- InMgTe2I (P2/m): PBEsol average volume per atom 32.2 Å³/atom
- ordered Zr0.5Ti0.5CrFe (Amm2): PBE average volume per atom 13.8 Å³/atom
- ordered Sn0.5Ge0.25Si0.25O2 (Cmm2): SCAN calculated bandgap energy 1.72 eV
- ordered MoS1.25Se0.75 (P3m1), biaxial ε_∥ = -2.4%, (0001) plane: GFN1-xTB (tight binding) (remark: doubtful: it relaxed to a cell whose proportions differ from the given one's by over 8%) calculated bandgap energy 0.57 eV